harmonic transition-state theory on optB88-vdW//rev-vdW-DF2 gives the reaction Rh(hfac)(CO)2* → Rh(CF3C(O)CC(CF3)O)(CO)2* + H* on Rh(111) precovered with 7.6 H per nm² (1.57 nm² cell, hfac: hexafluoroacetylacetonate) (remark: the same calculation in rev-vdW-DF2 missed its lab check on clean surfaces' barriers; may be too fast, as any rise to the separated fragments isn't counted) a log10 of the forward rate constant in s⁻¹ at 200 °C of -0.8, a log10 of the forward rate constant in s⁻¹ at 300 °C of 1.7, a log10 of the forward rate constant in s⁻¹ at 400 °C of 3.5 and a decadic logarithm of the reactive sticking coefficient at 300 °C in the absence of blocking by the layer of 0.0.
harmonic transition-state theory on optB88-vdW//rev-vdW-DF2 predicts that the reaction Ru(cymene)(chd)* → Ru(cyclo[CH2CHCHCHCHCH])(cymene)* + H* on Ru(0001) precovered with 5.0 O per nm² (1.59 nm² cell, chd: 1,3-cyclohexadiene, cymene: p-cymene) (remark: the same calculation in rev-vdW-DF2 missed its lab check on clean surfaces' barriers; may be too fast, as any rise to the separated fragments isn't counted) has a log10 of the forward rate constant in s⁻¹ at 200 °C of 3.9, a log10 of the forward rate constant in s⁻¹ at 300 °C of 5.5 and a log10 of the forward rate constant in s⁻¹ at 400 °C of 6.7.
harmonic transition-state theory on r2SCAN+rVV10//rev-vdW-DF2 gives the reaction Ir(C2H4)2(acac)* → Ir(C2H4)(acac)* + C2H4* on Ir(211) precovered with 1.6 acac per nm² (1.82 nm² cell, acac: acetylacetonate) (remark: the same calculation in rev-vdW-DF2 missed its lab check on clean surfaces' barriers; the layer has a lower arrangement that the search missed; the barrier may be too high, as the path starts above the reactants' lowest state; the layer rearranges into a higher form than its reference, and a lower one may exist; the search may have missed a lower arrangement of the layer; DFT didn't follow the whole path; may be too fast, as any rise to the separated fragments isn't counted) a log10 of the forward rate constant in s⁻¹ at 200 °C of 5.6, a log10 of the forward rate constant in s⁻¹ at 300 °C of 6.8, a log10 of the forward rate constant in s⁻¹ at 400 °C of 7.6 and a decadic logarithm of the reactive sticking coefficient at 300 °C in the absence of blocking by the layer of 0.0.
harmonic transition-state theory on rev-vdW-DF2 predicts that the Mo(acac)3* → Mo(acac)2* + acac* step on molybdenum (110) bearing 1.1 adsorbed acetylacetonate per nm² (1.75 nm² cell, acac: acetylacetonate) (remark: this method missed its lab check on clean surfaces' barriers; the layer rearranges into a higher form than its reference, and a lower one may exist; the barrier may be far too high, as the path may not begin at the reactant's lowest pose; close to its periodic image, so may depend on the cell's size; the search may have missed a lower arrangement of the layer; no saddle, and the path may rise further; may be too fast, as any rise to the separated fragments isn't counted) has a log10 of the forward rate constant in s⁻¹ at 200 °C of 6.3, a log10 of the forward rate constant in s⁻¹ at 300 °C of 7.5 and a log10 of the forward rate constant in s⁻¹ at 400 °C of 8.4.